Calculated properties

At the binary-encounter-Bethe (BEB) theory on G0W0 levels//ωB97X-D3(BJ) level, gaseous Si(OH)(OtBu) (name: (tert-butoxo)(hydroxo)silicon) (remark: not checked against measurements) shows a total electron-impact ionization cross section at 70 eV of 18.4 Å², a total electron-impact ionization cross section at 100 eV of 18.0 Å², a total electron-impact ionization cross section at 200 eV of 14.4 Å², a total electron-impact ionization cross section at 500 eV of 8.49 Å² and a total electron-impact ionization cross section at 1000 eV of 5.15 Å².
At the DFT-r2SCAN level, Ag diffusion along the coincidence interface of Cu(111) with N-terminated wurtzite AlN(000-1) (matched at 13:9 surface cells, rotated by 13.9°, AlN strained by -2.2% and -2.2%) (remark: this method missed its lab check; an idealized interface; the cell's two interfaces act on each other across the thin layer) shows a segregation energy from its most stable site in bulk Cu (negative if bound) of -0.37 eV.
At the DFT-HSE06 level, wurtzite ZnS doped with 16.7% Mg on the cation sites (0 GPa, Zn40Mg8S48 quasirandom supercell, single configuration) (remark: not checked against measurements) shows a static permittivity perpendicular to c (at fixed strain) of 7.81, a static permittivity along c (at fixed strain) of 8.32, an optical permittivity perpendicular to c of 4.82 and an optical permittivity along c of 4.91.
According to DFT-r2SCAN, a Pd_C center in cubic zirconium carbide (ZrC) (Fm-3m) (remark: not checked against measurements) has a solution energy (against bulk Pd and diamond) of 3.45 eV.
According to TASK, the oxygen interstitial (O_i) in the vicinity of the bixbyite In2O3(001)–amorphous Al2O3 interface (2.7 Å into amorphous Al2O3 from interface 2, bonded to 1 Al + 1 In + 1 O at charge +2 and to 2 Al + 2 In at charge -2) (remark: one site in one model; not converged with the cell's size; its depth differs with its charge; the same calculation in HSE06 missed its lab check) has an effective correlation energy U (charge +1) of -0.36 eV.
At the RPBE-D3(0) on r²SCAN+rVV10 geometries level, one F atom on suspended graphene containing a double vacancy with its 4 rim C atoms replaced by N (remark: barely checked against measurements) shows a binding energy (at its deepest site, against the free atom, positive if bound) of 1.75 eV, an energy relative to ½ F2 (at its deepest site) of -0.77 eV and an energy relative to an adatom on the pristine sheet (at its deepest site) of -0.21 eV.
According to r²SCAN+rVV10, the reaction O-Zr(NEtMe)3* + H2O → O-Zr(NEtMe)2(OH)* + HNEtMe (co-reactant's ligand exchange; following O-H* + Zr(NEtMe)4 → O-Zr(NEtMe)3* + HNEtMe; the grafted Zr is bonded to one O and two OH of the surface) on hydroxylated α-Al2O3(0001) slab carrying 15.3 bridging OH groups per square nanometre (simulation box cross-sectional area: 1.37 nm2) (remark: the saddle covers only part of the step) has a change in the cell's outward dipole (at the transition state, from the surface before the step) of 0.27 e Å.
According to LAK on r²SCAN geometries, an In atom (bonded to 6 O; 2.97 Å from the defect) at interstitial H (charge -1; as H on metal; nearest metals Ga at 1.8 Å, In at 1.9 Å, In at 3.0 Å, In at 3.6 Å and In at 3.7 Å) in In-Ga-O in the amorphous phase (In:Ga at. ratio 1:1) (remark: such values missed their lab check, which had only other elements; a learned potential made the glass; usually not the lowest form at this charge; includes a lasting rearrangement of the glass) has a quadrupole coupling C_Q of ¹¹⁵In of 246 MHz.
According to HSE06 on r²SCAN geometries, an O atom (neighbours Zn at 1.91 Å (which has 3 O), In at 2.11 Å (6 O), Zn at 2.13 Å (4 O), Zn at 2.18 Å (4 O); 2.73 Å from the defect) at an O vacancy (charge +2; the missing O was bonded to 4 Zn; nearest metals Zn at 1.5 Å, Zn at 1.9 Å, Zn at 2.8 Å, Zn at 2.9 Å and Zn at 3.0 Å) in In-Zn-O in the amorphous phase (In:Zn at. ratio 1:3) (remark: such values missed their lab check; a learned potential made the glass; includes a lasting rearrangement of the glass) has a quadrupole coupling C_Q of ¹⁷O of -1.77 MHz and a field-gradient asymmetry η of 0.70.
According to transition-state theory on RPBE with PBEsol's prefactor, a lone W adatom at a step of Rh(100) whose edge runs along a close-packed row (remark: the same calculation in r2SCAN+rVV10 missed its lab check on barriers; the adatom is metastable, as it's lower once it enters or rearranges the surface) has a rate per path of descending the step by a hop (25 °C) of 5.2e-22 s⁻¹, a rate per path of descending the step by a hop (100 °C) of 3e-15 s⁻¹, a rate per path of descending the step by a hop (250 °C) of 1.6e-07 s⁻¹ and a rate per path of descending the step by a hop (400 °C) of 0.0030 s⁻¹.
At the r²SCAN + harmonic transition-state theory level, a C dangling bond (backed by three Si) near the interface of SiO2 on the polar faces of 4H-SiC (0.8 Å into the 4H-SiC from interface 2, the C face, (000-1), of 4H-SiC against SiO2, total charge +1, reaction: C-H → bare C + H in a nearby bond) (remark: one path at one site in one model; the products have a lower arrangement; only H's modes are counted; no tunnelling; the same calculation in HSE06 missed its lab check) shows a kinetic isotope effect on the reverse rate, hydrogen over deuterium (at 125 °C) of 3.4.
At the ωB97M-V/C-PCM//B3LYP-D4 level, the In–O bond-breaking reaction of In(OH)2(H2O)-OIn(OH)2(H2O) (In2O3 cluster model) in water with NH2OH as the O-nucleophile (with 3 extra explicit water molecules and 1 M etchant, route where the new group first attaches to the metal) (remark: this method missed its lab check; includes the metal's uptake of water; the metal may hold too few waters; forms with a further bridge, which can be much lower, were left out) shows a Gibbs energy of the reactant complex relative to the separated reactants (25 °C) of -61.4 kJ/mol, a Gibbs energy of the first transition state relative to the separated reactants (In-N forms, 25 °C) of -54.5 kJ/mol, a Gibbs energy of the first intermediate relative to the separated reactants (with the bond whole and a new group other than water on the metal, 25 °C) of -93.3 kJ/mol, a Gibbs energy of the second transition state relative to the separated reactants (In-O forms and In-N breaks, 25 °C) of -40.5 kJ/mol, a Gibbs energy of the second intermediate relative to the separated reactants (with the bond whole and a new group other than water on the metal, 25 °C) of -70.3 kJ/mol and a Gibbs energy of the product complex relative to the separated reactants (25 °C) of -40.4 kJ/mol.
According to PBEsol on r²SCAN geometries, substitutional vanadium on an tantalum site in a-Ta4N (averaged over sites) (remark: not checked against measurements; a learned potential made the glass; sites were chosen for an easy hop of the host's atom) has a binding energy to a neighbouring Ta vacancy (positive if they attract) of -0.27 eV, a barrier to hop into a neighbouring Ta vacancy of 0.88 eV and an activation energy of the vacancy hop relative to Ta's own (barrier difference less binding) of 0.41 eV.
At the PBE0-D3(BJ)//ωB97X-D3(BJ) level, loss of the neutral acac ligand on electron-impact ionization of Mn(OH)(acac) vapor, giving Mn(OH)⁺ and 2 e⁻ (acac: acetylacetonato) (remark: not checked against measurements) shows a thermochemical threshold energy at 0 K of 11.82 eV.
According to DFT-r2SCAN, an O atom (bonded to 2 In and 2 Zn; 3.47 Å from the defect) at interstitial H (charge -1; as a hydroxyl; nearest metals Zn at 2.5 Å, Ga at 2.5 Å, Zn at 2.5 Å, Ga at 2.7 Å and Zn at 3.0 Å) in amorphous phase of In-Ga-Zn-O with 1:3:6 cation stoichiometry (remark: such values missed their lab check; a learned potential made the glass; metals trap two of the electrons, and in HSE06 such forms are almost never as stable as charge +1; includes a lasting rearrangement of the glass) has a quadrupole coupling C_Q of ¹⁷O of -2.82 MHz and a field-gradient asymmetry η of 0.50.
At the PBEsol on HSE06 geometries level, the Si_Ge–V_Ge pair in rutile germanium dioxide (charge -3, spin 1/2, about C1 symmetry, nucleus: Ge with 6 O at 1.86 to 1.91 Å, 4.37 Å from the atom with the most spin) (remark: the isotropic part lacks core polarization) shows an isotropic ⁷³Ge hyperfine coupling a of 1.04 MHz and an axial ⁷³Ge hyperfine coupling b (A∥ = a + 2b) of -0.02 MHz.
According to PBEsol + defect scattering theory, P on Si's site near Si on Ni's site in orthorhombic nickel monosilicide (NiSi) (Pnma) (remark: not checked against measurements) has a residual resistivity in the dilute limit (averaged over directions) of 24.4 μΩ cm per at.%.
According to DFT-PBEsol, the band of the torsion of CH3 bonded to N (mixed with the skeletal bend at Hf bonded to two Ge and three N; 4 modes per cell) at the reacting site after the step Hf(NMe2)4 → Hf(NMe2)3* + NMe2* on bare p(2x2) Ge(100) slab with buckled Ge–Ge dimers (computational cell 1.3 nm² in area) (remark: not checked against measurements; another conformer than in r2SCAN+rVV10; the product may have lower forms; rough, from few k-points) has an infrared intensity (per cell, summed over both in-plane directions) of 89 km/mol.
According to DFT (LDA), cubic rocksalt (B1) Zn0.67Mg0.33O doped with silicon on 2.08% of the cation sites, charge-balanced by vacancies on 2.08% of the cation sites (0 GPa, Zn30Mg16SiO48 quasirandom supercell, single configuration) (remark: the same calculation in r2SCAN+rVV10 missed its lab check) has an energy relative to the wurtzite phase of 16.1 meV per formula unit.
At the r²SCAN on HSE06 geometries level, a Co_Si center in sinoite (disilicon dinitride oxide) (charge +1, spin 3, about C1 symmetry, nucleus: O with 1 Si at 1.63 Å and 1 Co at 1.74 Å, 1.74 Å from the atom with the most spin) (remark: in a test radical the isotropic part was over 25% off the all-electron value) shows an isotropic ¹⁷O hyperfine coupling a of -18.6 MHz and an axial ¹⁷O hyperfine coupling b (A∥ = a + 2b) of -3.81 MHz.
At the DFT-PBEsol level, a lone Ta atom adsorbed on Ti(0001) with both in-plane lattice constants expanded by 3% (remark: not checked against measurements; functionals disagree on its spin) shows a hopping diffusion barrier in the easiest direction of 0.083 eV and a barrier for exchange with a surface atom of 0.310 eV.
According to r²SCAN+rVV10, the etch step (*Si)SiF3 + *Ge-F → *Si-*Ge + SiF4(g), where the two that stay were already bonded before the step (SiF4 leaving, with a neighbour's F; once the site has reacted with 2 F2) on Si0.5Ge0.5(100)-2×1 with one F saturating the dangling bond of each dimer atom (Si site with initial bond lengths Si–F 1.56, 1.58, 1.60 Å and Si–Si 2.33 Å, 2.33 Å bond cleaved, 1.22 nm² cell) (remark: one random arrangement of the alloy) has a zero-point correction to the activation barrier of -0.02 eV.
According to DFT-r2SCAN, interstitial O in a non-crystalline In-Ga-Zn mixed oxide (In:Ga:Zn = 1:4:1 by moles of metal) (site that relaxes to a peroxide ion in charge state 0, with one O bonded to Ga at 1.90 Å and Zn at 2.00 Å and the second O to two Ga at 2.00 and 2.18 Å, EF = E_CBM, μ referenced to ½O2) (remark: a learned potential made the glass; not checked against measurements, and a related check on crystals missed; one site in one model; a lower form exists) has a formation energy (charge -2) of -1.91 eV.
According to r²SCAN+rVV10, the ligand transfer F* + Al(C2H5)3 → C2H5* + AlF(C2H5)2, which hands C2H5 to a top Zr atom (originally bonded to 6 F) on β-ZrF4(-111) (1.80 nm² cell) has a length of the new C-Zr bond in the product of 2.17 Å.
According to DFT-r2SCAN, the W-on-Ru substitutional defect at a CsCl-type RuAl Σ5 (210)[001] symmetric tilt CSL boundary (areal solute density 0.84 atoms/nm²) has a shortest W-Ru distance of 2.49 Å, a shortest W-Al distance of 2.58 Å and an expansion normal to the boundary, relative to the clean one of 0.02 Å.
At the DFT-r2SCAN level, tetragonal P42/nmc ZrO2 co-doped with Y on 6.25% of cation sites and Cl on 3.12% of anion sites (0 GPa, Zr30Y2O62Cl2 quasirandom supercell, single configuration) (remark: not checked against measurements; the tetragonal cell is distorted, and is tetragonal only on average) shows a mean optical permittivity of 4.98.
At the DFT-PBEsol level, Si on a Hf site at the (100) twin boundary of monoclinic HfO2 (q = 0, areal solute density of 1 per 1.10 nm²) (remark: not checked against measurements) shows a Rice-Wang change in the work of separation per solute atom (negative if embrittling) (solute at its most stable site on either fracture surface) of -1.34 eV.
According to DFT-HSE06, an Ar_i center in indium antimonide-I (atoms exchanged with reservoirs of the pure elements) (remark: an unsure finite-size correction; a lower state may be missing; not checked against measurements) has a formation energy with Fermi level in mid gap of 2.46 eV, a most stable charge with Fermi level in mid gap of 0.00 e and a formation energy with Fermi level at valence band top (charge 0) of 2.46 eV.
At the HSE06 ΔSCF on r²SCAN geometries level, the O atom (of those within 4 Å) whose 1s level changes most at an O vacancy holding one H (charge -1; with two electrons trapped on metals) in amorphous InGaZnO4 (cooled at 3 K/ps) (remark: not checked against measurements; a learned potential made the glass; without the cell's charged background, about 0.2 eV higher per unit of positive charge; some sites may ionize in a larger cell; some sites include a lasting rearrangement of the glass; most sites are probably less stable than at charge +1) shows a core-level O 1s binding-energy shift (relative to its element's mean in the defect-free film, mean over 29 sites) of -0.41 eV, a core-level O 1s binding-energy shift (relative to its element's mean in the defect-free film, lowest of 29 sites) of -1.24 eV, a core-level O 1s binding-energy shift (relative to its element's mean in the defect-free film, highest of 29 sites) of 0.41 eV, a core-level O 1s binding-energy shift (relative to its element's mean in the defect-free film, mean over the 3 sites where it's bonded to 2 Ga and 1 Zn) of -0.30 eV, a core-level O 1s binding-energy shift (relative to its element's mean in the defect-free film, mean over the 3 sites where it's bonded to 1 Ga and 2 Zn) of -0.62 eV and a core-level O 1s binding-energy shift (relative to its element's mean in the defect-free film, mean over the 4 sites where it's bonded to 1 In and 2 Ga) of -0.36 eV.
At the ωB97M-V/SMD//B3LYP-D4 level, the transition state of the first step in aqueous-phase In-N cleavage of the InN model compound InF2(H2O)-NHIn(OH)2(H2O) by HF plus H3O⁺ (3 further explicit waters, etchant at 1 mol/L, its parts already together, a path on which the metal first binds the new group; at this point: In-F forms) shows a In-N Wiberg bond order (bond to the leaving group) of 0.51, an intrinsic atomic orbital charge on the central In of 1.65 e, an intrinsic atomic orbital charge on the leaving N of -0.99 e and a In-F Wiberg bond order (forming bond) of 0.09.
According to DFT-r2SCAN, an O atom (bonded to 4 Zn; 3.70 Å from the defect) at an O vacancy holding two H (charge +2; as one H on metal and a hydroxyl; the missing O was bonded to 2 Ga and 1 Zn; nearest metals Ga at 1.7 Å, Zn at 2.0 Å, Ga at 2.9 Å, Zn at 3.0 Å and Ga at 3.3 Å) in Ga-Zn-O in the amorphous phase (Ga:Zn at. ratio 1:5) (remark: not checked against measurements; a learned potential made the glass; without the cell's charged background, about 0.2 eV higher per unit of positive charge; with the core hole its sign may differ) has an initial-state O 1s binding-energy shift (relative to its element's mean in the defect-free film) of -0.25 eV and an initial-state O 1s binding-energy shift (relative to the same atom without the defect) of 0.01 eV.
At the transition-state theory with Eckart tunneling on r²SCAN-D4//ωB97X-D3(BJ) level, the gas-phase protolysis Pt(CH3)2(cod) + HN(CH3)2 → Pt(N(CH3)2)(CH3)(cod) + CH4 (cod: 1,5-cyclooctadiene) (remark: the same calculation in ωB97M-V missed its lab check on rates) shows a log10 of the rate constant in cm³ molecule⁻¹ s⁻¹ (100 °C, high-pressure limit) of -34.6, a log10 of the rate constant in cm³ molecule⁻¹ s⁻¹ (200 °C, high-pressure limit) of -30.9, a log10 of the rate constant in cm³ molecule⁻¹ s⁻¹ (300 °C, high-pressure limit) of -28.3 and a log10 of the rate constant in cm³ molecule⁻¹ s⁻¹ (400 °C, high-pressure limit) of -26.4.